First-principles data

We ran transition-state theory on HSE06-D3(BJ)//r2SCAN+rVV10 on the reaction C2H3O2* + H2O → AcOH + OH* at a full inhibitor layer of acetic acid (bound by AcOH + OH* → C2H3O2* + H2O; 4.5 per nm²) on hydroxylated monoclinic ZrO2(-111), with 4.5 bridging OH per nm² (1.33 nm² cell, gas at 10 Pa) (remark: r2SCAN+rVV10 missed its lab check on layers' densities and losses) and found that its Arrhenius activation energy of desorption of the gaseous product (250 °C) is 0.86 eV and its log10 of the rate constant of desorption of the gaseous product in s⁻¹ (250 °C) is 10.3.